formula  space group  functional  result
C10H14FN5O5  P21  r2SCAN+rVV10  m_e* along a 8.2 mₑ; electron m* (∥ b) 12 mₑ
FrCuZrS3  Cmcm  DFT (r2SCAN)  m_e* along a 0.33 mₑ; electron m* (∥ b) 7.8 mₑ; electron effective mass along [001] 8.3 mₑ
α-FeC2O4·2H2O  -  r2SCAN+U+rVV10  electron effective mass along a direction 6° from [101] 2.7 mₑ; electron m* (∥ b) 3.9 mₑ; electron effective mass along a direction 5° from [10−1] 4.5 mₑ
Na2ErSbTe4  P2/m  r2SCAN+rVV10  electron m* (∥ b) 0.14 mₑ; conduction-band effective mass at 3° from the a axis 0.28 mₑ; electron effective mass at 3° from c* 0.45 mₑ
AgBr6Na2Pm  R3  r2SCAN+rVV10  in-plane electron effective mass m*_ab 1.0 mₑ; electron effective mass along [001] 0.98 mₑ
Ag2Cl6PbSr  R-3  r2SCAN+rVV10  in-plane electron effective mass m*_ab 0.59 mₑ; electron effective mass along [001] 2.5 mₑ
KAgZnCl5  C2/c  r2SCAN+rVV10  electron effective mass at 10° from c* 0.33 mₑ; conduction-band effective mass at 10° from the a axis 2.1 mₑ; electron m* (∥ b) 8.4 mₑ
C26H40P2  P-1  r2SCAN+rVV10  conduction-band effective mass at 4° from the a axis 2.3 mₑ; electron effective mass at 5° from the normal to the ac plane 3.9 mₑ